Calculated properties

formula, symmetry, method, result
Cu₄AuBi, "F4̄3m, No. 216", r2SCAN meta-GGA, main component Vzz of the EFG tensor at Cu -5.23 ×10²¹ V/m²; Cu-site field-gradient asymmetry parameter 0.00; abs(CQ) for Cu 27.8 MHz; maximum copper nuclear quadrupole resonance (NQR) frequency 13.9 MHz; main component Vzz of the EFG tensor at Au 0.00 ×10²¹ V/m²; main component Vzz of the EFG tensor at Bi 0.00 ×10²¹ V/m²
Li3Y2NpS6, C2/m, r2SCAN meta-GGA, largest sphere-integrated spin magnetic moment 3.59 μB
LiYb₄AuO₈, "Cmmm, No. 65", r2SCAN meta-GGA, ΔHf -2.7 eV atom⁻¹
MgZnCoF₆, "P3̄1c, No. 163", r²SCAN+U, site-projected magnetic moment of Co 2.65 μB
SrMgZnIn2, I4mm, r2SCAN meta-GGA, N(EF) 0.41 per eV per atom
C₁₀H₂₀CaN₂O₈S₂, "P1̄, No. 2", r²SCAN+rVV10, avg. Bader charge (Ca) 1.69 e; avg. Bader charge (C) 0.34 e; avg. Bader charge (O) -1.40 e; avg. Bader charge (N) -1.32 e; avg. Bader charge (H) 0.10 e; avg. Bader charge (S) 3.37 e
Bi₆Ti₃WO₁₈, "P1, No. 1", r2SCAN meta-GGA, ΔHf -2.1 eV atom⁻¹
PdAu3, Pmmn, r2SCAN meta-GGA, average Bader volume per Pd atom 15.3 Å^3; average Bader volume per Au atom 17.4 Å^3
Ba₃Cu₂P₄, "C2/m, No. 12", r2SCAN meta-GGA, main component Vzz of the EFG tensor at Cu 6.91 ×10²¹ V/m²; Cu-site field-gradient asymmetry parameter 0.07; abs(CQ) for Cu 36.8 MHz; maximum copper nuclear quadrupole resonance (NQR) frequency 18.4 MHz
La₃Ge₄Si₂, "C2/m, No. 12", r2SCAN meta-GGA, number of 4p electrons per germanium atom in filled states 2.7; occupied Ge 4p band center relative to the Fermi level -3.48 eV; number of 3p electrons per silicon atom in filled states 2.7; occupied Si 3p band center relative to the Fermi level -3.57 eV
KScCrCl₆, "C2/c, No. 15", HSE06 hybrid DFT, max abs(m) in Cr atomic spheres 3.46 μB
MnPt₃, "I4/mmm, No. 139", r2SCAN meta-GGA, G 88.4 GPa; elastic modulus 234 GPa; Poisson's coefficient ν 0.33; mass per unit volume 17.7 g/cc; bulk modulus −V(∂P/∂V) 223 GPa; elastic anisotropy index Aᵁ 0.35